Simulation summary

Crystal & Symmetry & Theory & V/N [Å³/atom] \\
\hline
triclinic NaTh$_{2}$B$_{3}$N$_{6}$ & No. 2 & r²SCAN+rVV10 & 12.0 \\
orthorhombic GaGeF$_{7}$ & No. 52 & r²SCAN+rVV10 & 12.6 \\